When Mn₃YO₅ in P6₃/mmc, no. 194 is calculated with r²SCANh, the calculated least direct gap is 1.52 eV, the density is 4.79 g/cm³ and the energy above competing phases is 19 meV/atom. We ran r²SCANh on KNi2O4 in P21/m and found that its magnetic moment is 0.14 μB per atom. We ran r²SCAN+U+rVV10 on Cs4Ag2CuCdF12 in Pmmm and found that its formation energy is -2.33 eV per atom. We ran r2SCAN meta-GGA on Re₃MoC₂ in P6̄m2, no. 187 and found that its bulk modulus is 396 GPa. We ran diffusion Monte Carlo on cohesion (with LDA's fixed nodes) on MgB₃N₃Se in P3̄, no. 147 and found that its cohesive energy by diffusion Monte Carlo is 5.98 eV per atom. When CuWF8 in P21 is calculated with r²SCAN+rVV10, the largest atomic moment is 0.74 μB, the magnetisation is 0.00 T and the lead of parallel spins over the best other order is -29 meV per magnetic atom. We ran r2SCAN meta-GGA on the (103) surface of TaNb2 in I4/mmm and found that its surface energy is 2.32 J/m². We ran r²SCAN+rVV10 on ZnSi₂Bi₂ in P1, no. 1 and found that its magnetic moment is 0.00 μB per atom.